compound	symmetry	case	functional	remark	vacancy–solute binding energy, positive for attraction [eV]
RuTi	Pm-3m	Pd migration by the vacancy mechanism, on Ru's site, paired with a vacancy of Ru	PBEsol on r2SCAN geometries	not checked against measurements	0.13
tetragonal Ti2N	P42/mnm	vacancy-mediated zinc diffusion, on the Ti sublattice, in a pair with one Ti vacancy	optB86b-vdW on r2SCAN geometries	not checked against measurements	0.27